Computed values

hybrid DFT (HSE06) run on YAlO3 (Pmc21) finished: calculated smallest direct gap = 6.108 eV
hybrid DFT (HSE06) run on orthorhombic In2S3 (indium(III) sulfide) (Imm2, #44) finished: calculated smallest direct gap = 1.956 eV [experiment: In2S3 (β, tetragonal, spinel type, I41/amd): smallest direct gap = 2.03 eV]
HISS run on trigonal ordered Cd0.75Hg0.25Te (P3m1, #156), (11-20) slab, 6.9-Å-thick slab finished: calculated smallest direct gap = 2.575 eV [experiment: Cd0.75Hg0.25Te (alloy, F-43m): optical gap = 1.15 eV (film, electrodeposited as x = 0.72, annealed at 300 C with Hg loss, optical absorption)]
DFT (PBEsol) run on monoclinic AgZnGaTe3 (Cm, #8), (010) slab, 10.8-Å-thick slab finished: calculated smallest direct gap = 1.288 eV